First-principles data

compound & system & theory & interatomic distance of the newly created Si-Si bond in the reaction product [Å] & bond distance of the new H-Si bond in the product state [Å] \\
\hline
otherwise H-terminated Si(110) & reaction Si2H6(g) → Si2H5* + H* (dissociative adsorption) at two top atoms that face each other across a trough (bare Si and bare Si), 1.25 nm² supercell & r2SCAN+rVV10 & 2.37 & 1.49 \\